At the DFT-r2SCAN level, SiO2/GaN(1-100) interface with a nearby oxygen vacancy (a-SiO2 side, 4.3 Å from interface 2, site with 2 Si nearest neighbors) (remark: one site in one model; not converged with the cell's size; the same calculation in HSE06 missed its lab check) shows an ε(+2/0) − E_VBM, GaN of 1.78 eV. At the r2SCAN+rVV10//rev-vdW-DF2 level, the reaction Mo(C6H6)* + O* → Mo* + cyclo[CH(O)CHCHCHCHCH]* on Mo(321) (remark: the same calculation in rev-vdW-DF2 missed its lab check; the barrier may be far too high, as the path may not begin at the reactant's lowest pose; only an estimate, as no saddle converged) shows a ΔE‡ from the separately adsorbed reactants of 2.79 eV.